Calculated properties

CuGaSTe [R3m]
functional: PBEsol+D3(BJ)
remark: without LO-TO splitting
ω_max(Γ): 395 cm⁻¹

WSeTe, freestanding sheet
functional: PBEsol
remark: without LO-TO splitting
ω_max(Γ): 279 cm⁻¹